DFT results

BST 50/50 (Fm-3m, No. 225) (under biaxial strain of +1.2% in the (001) plane) was studied in rigid-ion Morse (force field), where its energy difference ΔE with respect to the unstrained lattice equals 2.477 meV atom⁻¹ and its direction-averaged in-plane stress σip (positive for tension) equals 2.607 GPa.
Within PBE0, Hf3TiO8 (Amm2, No. 38) is found to have a calculated band-gap energy of 5.18 eV.
Mo2SeTe3 (P3m1, No. 156) was studied in GW (G₀W₀@PBE), where its calculated direct band gap equals 1.031 eV.
MgZnO2 (P-6m2, No. 187) ((10-10) biaxial strain, ε∥ = -2.25%, ε⊥ = 0) was studied in r2SCAN+D3(BJ), where its reciprocal of the direction-averaged inverse hole effective mass equals 1.001 mₑ, its energy difference ΔE with respect to the unstrained lattice equals 12.81 meV atom⁻¹ and its direction-averaged in-plane stress σip (positive for tension) equals -8.251 GPa.
Within HSEsol, CuO (P42/mmc) is found to have a calculated band-gap energy of 0.00 eV.
SnZnS2 (Pm, No. 6) ((010) biaxial strain, ε∥ = -4.5%, ε⊥ = 0) was studied in DFT-LDA, where its energy difference ΔE with respect to the unstrained lattice equals 22.86 meV atom⁻¹ and its direction-averaged in-plane stress σip (positive for tension) equals -3.814 GPa.
AgCu4NiSn2 (R3m, No. 160) (at p = 2 GPa) was studied in PET-OMat-S (machine-learned potential), where its volume equals 14.8 Å^3/atom.
Si7Ge (P-43m) was studied in GFN1-xTB (tight binding), where its VRH Poisson's ratio equals 0.269, its calculated Vickers hardness (empirical relation) equals 6.752 GPa, its longitudinal sound speed in the polycrystalline material equals 7.514 km s⁻¹, its polycrystalline transverse sound velocity equals 4.223 km s⁻¹ and its elastic-constant Debye temperature TD equals 497.1 K.